First-principles data

crystal & space group & system & functional & remark & result \\
\hline
SiO₂(101) (α-cristobalite, 4.9 single silanols/nm²) & - & band of the bend of OH bonded to Si (mixed with the Si-O stretch of OH bonded to Si; motion of the slab's own bonds; the higher in wavenumber of 2 such; one mode per cell) at the reacting site before the step O-MoOCl3* + H2O → O-MoOCl2(OH)* + HCl (earlier: MoOCl4 binds at O-H and loses Cl as HCl), 1.6 nm² per periodic cell & DFT (PBEsol) & such values missed their lab check in r2SCAN+rVV10 & harmonic vibrational wavenumber ν̃ 942 cm-1 \\
bare amorphous InGaZnO4 & - & band of the rock of CH3 bonded to Al (mixed with the rock of CH3 bonded to Ga; the highest in wavenumber of 4 such; one mode per cell) at the reacting site before the step AlMe2* → AlMe* + Me* (earlier: AlMe3 monomer dissociates at its bond to Me), 1.2 nm² cell & r²SCAN+rVV10 & such values missed their lab check in r2SCAN+rVV10; one small patch, and a learned potential made the glass & harmonic vibrational wavenumber ν̃ 743 cm-1 \\
hexagonal lanthanum oxide & - & Al-on-La substitution neighboring a F-on-O substitution (Al_La–F_O), charge +1, at a 6-fold site of O, Cs symmetry, local vibrational mode: the 2nd highest of 4 & PBEsol at r²SCAN's lattice & its lab check passed, but had no case like this & harmonic wavenumber for a supercell of 70 lattice sites with single-k-point sampling 648 cm-1 \\
dimerized Si(100) slab (2×1 reconstruction, one terminal H per dimer atom) & - & band of the Mo-O stretch of O bonded to Mo (one mode per cell) at the reacting site after the step Si-H* + MoOCl4 → Si-MoOCl3* + HCl, 1.2 nm² per periodic cell & DFT (PBEsol) & the product may have lower forms & harmonic vibrational wavenumber ν̃ 1001 cm-1 \\
wurtzite gallium nitride & P6₃mc & B-on-Ga substitution (B_Ga), charge +1, C3v symmetry, local vibrational mode: the 5th highest of 6, in a phonon gap & r2SCAN meta-GGA & its lab check passed, but had no case like this & ω_harm 418 cm-1; harmonic LVM frequency for ¹⁰B instead of ¹¹B at the defect B site 424 cm-1 \\
TiN(111) with one monolayer of O continuing the lattice at the next N sites, every third O carrying H & - & gain peak (mostly the O-H stretch of hydrogen-bonded OH bonded to three Ti; the lower in wavenumber of 2 such) in the infrared difference spectrum (after less before, reacting groups only, field normal to the surface, 20 cm-1 line width) of the step O-H* + MoO2Cl2 → O-MoO2Cl* + HCl, 0.9 nm² per periodic cell & r²SCAN+rVV10 & such values missed their lab check in r2SCAN+rVV10; an idealized termination; the product may have lower forms & harmonic vibrational wavenumber ν̃ 3431 cm-1 \\
hydroxylated (001) surface of monoclinic HfO₂ with 7.6 bridging OH groups per nm² & - & band of the bend of OH bonded to two Hf (the highest in wavenumber of 3 such; 3 modes per cell) at the reacting site before the step O-H* + MoO2Cl2 → O-MoO2Cl* + HCl, 1.1 nm² per periodic cell & DFT (PBEsol) & such values missed their lab check in r2SCAN+rVV10 & mean harmonic wavenumber weighted by IR intensity 1126 cm-1 \\
hydroxylated α-Al2O3(0001), with 15.3 bridging OH per nm² & - & band of the Al-O stretch of OH bonded to two Al (mixed with the bend of OH bonded to two Al; 2 modes per cell) at the reacting site before the step O-H* + O-Hf(OH)3* → (O)2Hf(OH)2* + H2O (earlier: HfCl4 binds at O-H and loses Cl as HCl, then H2O replaces the grafted group's Cl with OH, releasing HCl (three times)), 1.4 nm² cell & DFT (PBEsol) & such values missed their lab check in r2SCAN+rVV10; less sure, as it couples to atoms that were held & mean harmonic wavenumber weighted by IR intensity 703 cm-1 \\
bare Mo(110) surface & - & band of the O-C stretch of CH2 bonded to two Mo and O (one mode per cell) at the reacting site after the step OMe* → H2C=O* + H* (earlier: OMe is adsorbed alone), 1.1 nm² per periodic cell & r²SCAN+rVV10 & such values missed their lab check in r2SCAN+rVV10; the product may have lower forms & harmonic vibrational wavenumber ν̃ 876 cm-1; harmonic band position after H → D exchange 858 cm-1 \\
bare Ru(0001) & - & band of the skeletal bend at C bonded to two C and three Ru (mixed with the Ru-C stretch of CH bonded to two C and Ru; bend of CH bonded to two C and Ru; one mode per cell) at the reacting site after the step C5H5* → C5H4* + H* (earlier: Cp is adsorbed alone), 1.0 nm² cell & r²SCAN+rVV10 & such values missed their lab check in r2SCAN+rVV10; the product may have lower forms & harmonic vibrational wavenumber ν̃ 645 cm-1; harmonic band position after H → D exchange 515 cm-1 \\
bare rutile TiO₂(110) & - & band of the skeletal bend at Ti bonded to six O (mixed with the symmetric Hf-O stretch of O bonded to Hf and two Ti; one mode per cell) at the reacting site after the step HfCl4 → HfCl3* + Cl*, 1.1 nm² per periodic cell & r²SCAN+rVV10 & such values missed their lab check in r2SCAN+rVV10; the product may have lower forms & harmonic vibrational wavenumber ν̃ 705 cm-1 \\
β-Si₃N₄(0001) (NH₂: 6.0 nm⁻², NH: 6.0 nm⁻²) & - & band of the N-H stretch of weakly hydrogen-bonded NH bonded to two Si (mixed with the antisymmetric N-H stretch of weakly hydrogen-bonded NH2 bonded to Hf and Si; one mode per cell) at the reacting site after the step N-H* + Hf(NMe2)4 → N-Hf(NMe2)3* + HNMe2, 1.5 nm² per periodic cell & DFT (PBEsol) & such values missed their lab check in r2SCAN+rVV10; the product may have lower forms & harmonic vibrational wavenumber ν̃ 3411 cm-1 \\
zinc blende indium phosphide & F-43m & antisite P on the In sublattice neighboring a Se-on-P substitution (P_In–Se_P), charge +1, C3v symmetry, local vibrational mode: the highest of 5, 2-fold degenerate & r2SCAN meta-GGA & - & ω_harm 389 cm-1; harmonic wavenumber for a supercell of 64 lattice sites with single-k-point sampling 387 cm-1 \\
4H-silicon carbide & - & Mg-on-Si substitution neighboring a Ti-on-Si substitution (Mg_Si–Ti_Si), 4H polytype, charge -2, C1 symmetry, local vibrational mode: the 2nd highest of 5, mostly of atoms other than the defect's Mg, in a phonon gap & RPBE at r²SCAN's lattice & its lab check passed, but had no case like this & ω_harm 697 cm-1 \\
2H-WS2 & P63/mmc & N on S's site next to interstitial H, 2H polytype, at the measured lattice, charge 0, C3v symmetry, local vibrational mode: the 3rd highest of 4 & r2SCAN meta-GGA & - & ω_harm 628 cm-1; harmonic vibrational frequency of the deuterated defect (H → D) 608 cm-1; harmonic vibrational frequency with the defect's ¹⁴N replaced by ¹⁵N 610 cm-1 \\